First-principles data

The (10-10) surface of PtNi3 (R-3m) (6.8 Å film) was studied in MEAM (force field), where its surface energy σ equals 1.78 J/m^2. The (001) surface of K2MgH4 (I4/mmm) (20.1 Å film) was studied in PBEsol+D3(BJ), where its surface energy σ equals 0.34 J/m^2. Within DFT-PBEsol, the (100) surface of Co5Pt4 (I4/mmm) (7.8 Å film) is found to have a surface energy σ of 2.54 J/m^2. A (10-10) slab of Sc3ZnGa3Ge2 (P-62m, no. 189) (17.6 Å film) was studied in DFT (LDA) (remark: doubtful: it includes the strain energy of another functional's geometry), where its surface energy σ equals 1.23 J/m^2.